First-principles data

## cubic gallium monoarsenide, B–Zn defect pair (B_Ga–Zn_Ga), Cs-symmetric defect, net charge -1
DFT (r2SCAN) results
average B–As bond length (4 bonds of the defect B, 64-site supercell, single k-point): 2.177 angstrom
net μ_spin: 0 μ_B